r2SCAN meta-GGA gives substitutional Pb on the Zr site in HfZrN2 (R-3m) (sublattice concentration 1/7) an a-axis lattice constant of 3.238 Å, a c of 16.11 Å, a mean dopant-site bond length (CN = 6) of 2.485 Å and a volume change per atom of 3.326 %.